Q: What does MACE-MPA-0 (machine-learned potential) give for NbTiN₂ [P3̄m1, #164]?
A: The energy of formation is -1.28 eV per atom.